gaseous Ti(NEt2)2⁻, doublet, anion of: bis(diethylamido)titanium by ωB97X-D3(BJ) → zero-point vibrational energy 7.500 eV
bare (0001) face of ruthenium, reaction AlMe3 → C3H8Al* + H* (by C-H scission; AlMe3 = trimethylaluminium), 1.01 nm² periodic slab, gas held at 10 Pa by transition-state theory on rev-vdW-DF2//r²SCAN+rVV10 (remark: this method missed its lab check on sticking probabilities; a lower path may exist; with estimated vibrations) → Arrhenius activation energy at 250 °C, relative to the adsorbed state 0.44 eV, log10 of the rate constant from the adsorbed state in s⁻¹ at 250 °C 9.6, base-10 logarithm of the reactive sticking coefficient, 250 °C 0.0
amorphous indium gallium zinc oxide with an atomic ratio of In:Ga:Zn = 1:3:2, Ga atom (neighbours O at 1.81, 1.85 and 1.87 Å; H at 1.84 Å; nearest metal Zn at 2.83 Å; 1.79 Å from the defect) at an O vacancy holding one H (charge 0; as H on metal; the missing O was bonded to 2 Ga and 1 Zn; nearest metals Ga at 1.8 Å, Ga at 1.9 Å, Zn at 2.6 Å, Ga at 3.5 Å and Zn at 3.6 Å) by LAK on r²SCAN geometries (remark: a learned potential made the glass; this form is never the stable one in HSE06) → l = 0 component of the spin population in the atom's PAW augmentation sphere 0.041 electrons, p-electron spin moment of the atom within its PAW sphere 0.046 electrons, d contribution to the atomic spin moment inside the PAW sphere 0.009 electrons
wurtzite GaN (space group P63mc), Mn on Ga's site, charge -1, spin 5/2, about C3v symmetry, nucleus: Ga with 4 N at 1.91 to 1.96 Å, 3.18 Å from the atom with the most spin, mean of 3 alike by PBEsol on HSE06 geometries (remark: the isotropic part lacks core polarization) → ⁶⁹Ga isotropic hyperfine coupling 11.5 MHz, axial hyperfine coupling constant b of ⁶⁹Ga (with A∥ = a + 2b) 0.63 MHz
freestanding (111)-oriented cubic fluorite CeO2 (Fm-3m) film 8 cation layers thick, pristine surface by r²SCAN+rVV10 (remark: not checked against measurements) → surface stress f along the 7.67 Å cell axis (f > 0 for tension) 3.71 N/m, transverse surface stress (90° to the 7.67 Å cell axis, tensile > 0) 3.68 N/m, magnitude of the surface shear stress along the 7.67 Å cell edge 0.02 N/m
amorphous Ga-Zn oxide (Ga:Zn = 1:5), Ga atom (neighbours O at 1.83, 1.84 and 1.89 Å; nearest metal Zn at 2.96 Å; 1.78 Å from the defect) with the most spin in its sphere at an O vacancy (charge +1; the missing O was bonded to 1 Ga and 2 Zn; nearest metals Ga at 1.8 Å, Zn at 1.9 Å, Zn at 2.6 Å, Zn at 2.8 Å and Zn at 2.9 Å) by LAK on r²SCAN geometries (remark: a learned potential made the glass; this form is never the stable one in HSE06) → l = 0 component of the spin population in the atom's PAW augmentation sphere 0.090 electrons, p-electron spin moment of the atom within its PAW sphere 0.095 electrons, d contribution to the atomic spin moment inside the PAW sphere 0.007 electrons
W at the coincidence interface of Mo(110) with O-terminated α-quartz SiO2(0001), one solute atom per 1.19 nm², matched at 17:6 surface cells, rotated by 4.7°, SiO2 strained by -0.9% and -4.3% by r2SCAN (remark: this method missed its lab check; an idealized interface, with no sites tried inside the SiO2; the partner has distorted; the conductor would break within itself first; the fracture surfaces are metastable; the bare oxygen-rich face may have a lower form) → Rice-Wang strengthening energy per solute atom (positive = strengthening, negative = embrittling), solute remaining on the Mo surface 0.02 eV, ΔW_sep per unit area, solute staying with the Mo slab on separation 0.00 J/m^2
gas-phase dissociative ionization e⁻ + SiMe2(nPr) → SiMe2⁺ + nPr + 2 e⁻ by r²SCAN-D4//ωB97X-D3(BJ) (remark: not checked against measurements) → thermodynamic threshold (T = 0 K) 10.09 eV